DFT results

Formula & Space group & Case & Theory & Result & measured \\
\hline
cubic MnAs & Fm3̄m & - & DFT-r2SCAN & DOS within ~0.2 eV of EF 0.294 states/eV per atom; Fermi velocity averaged over the Fermi surface 9.813 10⁵ m/s; spin polarization near EF 62.92 %; maximum local spin moment 4.027 Bohr magnetons & MnAs (P63/mmc): ordered moment = 2.7 μB (powder, for Mn, 293 K, form factor extrapolated to H = 0, neutron diffraction) \\
ferroelectric LiTaO₃ & R3c & under uniaxial strain of +1.6% in the [0001] direction, other dimensions fixed & PET-OMat-S (machine-learned potential) & ΔE vs. the undeformed cell 2.252 meV atom⁻¹; applied uniaxial stress (σ > 0 for tension) 4.073 GPa & - \\